Computed values

When the reaction O-W(NtBu)2(NMe2)* + N2H4 → O-W(NtBu)2(NHNH2)* + HNMe2 (co-reactant's ligand exchange; following O-H* + W(NtBu)2(NMe2)2 → O-W(NtBu)2(NMe2)* + HNMe2; the grafted W is bonded to one O of the surface) on α-cristobalite SiO2(101) slab with 4.9 single Si–OH groups per square nanometer of surface (A_cell = 1.63 nm²) is calculated with transition-state theory on rev-vdW-DF2//r2SCAN+rVV10 (remark: r2SCAN+rVV10 missed its lab check on barriers; a higher saddle may lie on the way; a lower path may exist), the base-10 logarithm of the forward reaction rate (s⁻¹ per vacant site) for the gaseous reactant at 1 Torr and 100 °C is -3.7, the base-10 logarithm of the forward reaction rate (s⁻¹ per vacant site) for the gaseous reactant at 1 Torr and 200 °C is -2.7, the base-10 logarithm of the forward reaction rate (s⁻¹ per vacant site) for the gaseous reactant at 1 Torr and 300 °C is -1.9, the base-10 logarithm of the forward reaction rate (s⁻¹ per vacant site) for the gaseous reactant at 1 Torr and 400 °C is -1.4, the log_10 k(100 °C) for barrier crossing by the adsorbed reactant (k in s⁻¹) is -0.9 and the log_10 k(200 °C) for barrier crossing by the adsorbed reactant (k in s⁻¹) is 2.1.